First-principles data

Within HSE06 hybrid DFT, Cl6MnZn (P-31m) is found to have a max abs(m) in Mn atomic spheres of 3.18 μB.
Within HSE06 hybrid DFT, As2Fe2H2O10Zn (P2_1/c) is found to have a max abs(m) in Fe atomic spheres of 4.01 μB and a max abs(m) in O atomic spheres of 0.11 μB.
Within HSE06 hybrid DFT, Cu11O24Y6 (P-1) is found to have a max abs(m) in Cu atomic spheres of 0.70 μB.
Within HSE06 hybrid DFT, C8H8CuN6O4 (P2_1/c) is found to have a max abs(m) in Cu atomic spheres of 0.68 μB.
Within HSE06 hybrid DFT, BCaO5W (C2/c) is found to have a max abs(m) in W atomic spheres of 0.41 μB.
C8H12CuN18O6 (P-1) was studied in HSE06 hybrid DFT, where its max abs(m) in Cu atomic spheres equals 0.75 μB.
Cl3IMo (Cc) was studied in HSE06 hybrid DFT, where its max abs(m) in Mo atomic spheres equals 1.70 μB and its max abs(m) in I atomic spheres equals 0.30 μB.
Within HSE06 hybrid DFT, F12PbRb2Rh3 (R-3m) is found to have a max abs(m) in Rh atomic spheres of 0.26 μB.
Within HSE06 hybrid DFT, Ag2F8GeNa (P2/m) is found to have a max abs(m) in Ag atomic spheres of 0.31 μB and a max abs(m) in F atomic spheres of 0.16 μB.
Within HSE06 hybrid DFT, Ba4TaAs4 (P42/nmc) is found to have a max abs(m) in Ta atomic spheres of 0.14 μB.
Within HSE06 hybrid DFT, BiCrO6Sr2 (C2/m) is found to have a max abs(m) in Cr atomic spheres of 2.46 μB.
F6LiMgMo (P-31c) was studied in HSE06 hybrid DFT, where its max abs(m) in Mo atomic spheres equals 1.76 μB.